Calculated properties

DFT-r2SCAN predicts that PdNb₂S₅ [C2/m] has a ΔEf of -1.04 eV per atom. Boltzmann equation in r2SCAN+U predicts that VZrO₄ [P2/c] has a relative contribution of phonon coherences to the lattice thermal conductivity at 300 K (BTE, r2SCAN+U) of 5.77 % and a mean phonon Γ/ω (r2SCAN+U, 300 K) of 1.8 %. r2SCAN+rVV10 predicts that Rb₂Sb₃Te₆ [C2/m] (wavelength: 633, thickness: 10) has a minimum plasma frequency over polarization directions of 0.47 eV, an ωp,mid/ωp,max (principal values) of 0.98, a reflectance R at λ = 633 nm of 44 %, a plasmonic figure of merit −ε′/ε″ at 633 nm of 0.00, a CIELAB lightness of 74 and an a* of -2. r2SCAN's bands fitted to HSE06's (with spin-orbit coupling) predicts that VBa₄N₄ [P-1] (temperature: 600, bands: hse06, doping: 19) has a band gap (+) or band overlap (−) of the band structure used, in HSE06 with SOC of 0.42 eV. DFT-r2SCAN gives MnZn8 [I4/mmm] a solar absorptivity of a planar surface of 21 %, a daylight transmittance at a film thickness of 10 nm of 14 %, a plasmonic figure of merit −ε′/ε″ at 250 nm of 1.80 and a reflectance R at λ = 250 nm of 74 %. DFT-r2SCAN predicts that a Rh₃PrB(111) slab [Pm-3m] has a specific surface energy of 1.99 J/m2. DFT-r2SCAN gives the (132) surface of Ti6VIr5 [Cmmm] a workfunction of 4.48 eV. DFT-r2SCAN predicts that ordered inverse spinel magnesium indium oxide [P4₁22] has a ρ of 6.04 g/cm3, a decomposition energy (negative if stable) of 27 meV atom⁻¹ and a cohesive energy (E_coh) of 4.69 eV per atom. DFT-r2SCAN gives a GaIn₃N₄(11-1) slab [Cm] a specific surface energy of 1.44 J/m2. r2SCAN+rVV10 gives Sc6O [P-31m] a ρ of 3.27 g/cm3, a decomposition energy (negative if stable) of 17 meV atom⁻¹, a cohesive energy (E_coh) of 4.94 eV per atom and a N(EF) of 0.79 per eV per atom. at 0 K, r2SCAN+rVV10 predicts that BaSe3 [P-421m] has a largest component of the clamped Pockels tensor of 1.06 pm/V, a largest n³r at constant strain of 21.0 pm/V and a n³r^S/ε in the optimum orientation (ε ∥ applied field) of 1.704 pm/V. DFT-r2SCAN predicts that NiSr₈ [Fm-3m] has a volume per atom of 50.0 A^3/atom.